compound  space group  case  functional  result  measured
MgO  Fm-3m  -  GW (G0W0@PBE)  calculated energy band gap 7.17 eV  band gap 7.8 eV (magnesia)
BiVO3  R3m  -  PBE  volume 13.0 Å³/atom  -
GaS  -  2D sheet  LAK  E$_{vac}$ − E$_{VBM}$ 6.49 eV  -
TaSi$_3$C$_4$  Pm, #6  at 3 GPa  PBEsol  lattice constant a 5.254 Å; cell length b 2.800 Å; c 6.603 Å; crystal density 5.580 g/cm^3; ⟨d$_{NN}$⟩ 1.776 Å  -
Al$_4$NiCo$_2$Mn  Cmmm, #65  -  PBEsol  D(E) averaged from about 0.4 eV below to about 0.4 eV above E$_F$ 0.543 states/eV per atom; spin polarization around the Fermi energy -25.42 %; maximum site-projected spin moment 1.315 μ_B  -
ordered ZnS$_{0.2}$Se$_{0.6}$Te$_{0.2}$  Imm2, #44  -1.5% biaxial strain in the (001) plane  PBEsol  maximum distance from Se to its first-shell neighbors 2.438 Å; out-of-plane strain normal to (001) 1.771 %  -
AgHgFeF6  P-31c  -  PBE+U  volume 14.9 Å³/atom  -
ordered CuScS$_{1.5}$Se$_{0.5}$  C2, #5  -  SCAN  calculated energy band gap 1.29 eV  -